First-principles data

According to optB88-vdW//PBE0-D3(BJ), the gas-phase reaction Zn(C2H5)I → ZnHI + C2H4 (remark: the same calculation in ωB97M-V missed its lab check on main-group barriers) has an enthalpy barrier at 298 K for one step of 199.8 kJ/mol.

At the r2SCAN-D4//ωB97M-V level, the gas-phase reaction Ta(OtBu)5 → Ta(OH)(OtBu)4 + Me2C=CH2 (remark: not checked against measurements) shows a one-step enthalpic barrier at 298 K of 181.6 kJ/mol.

At the PBE0-D3(BJ) level, the gas-phase reaction BH2N(C(CH3)(NCH(CH3)2))(CH(CH3)2) → CH3CH(CH3)NC(CH3)NC(CH3)CH3 + BH3 (remark: the same calculation in ωB97M-V missed its lab check on main-group barriers; the saddle lies below the separated products) shows an enthalpy barrier at 298 K for one step of 119.9 kJ/mol and a one-step entropy of activation (298 K, 1 bar) of -36 J/(mol K).

According to ωB97M-V//PBE0-D3(BJ), the gas-phase reaction Ni(Me-amd)2 → Ni(Me-amd)(CH3) + CH3NCNCH3 (Me-amd: N,N'-dimethylacetamidinate) (remark: this method missed its lab check on main-group barriers; the saddle lies below the separated products; a bond opens before this saddle, over an unknown barrier; the products need a change of spin) has an enthalpy barrier at 298 K for one step of 227.5 kJ/mol.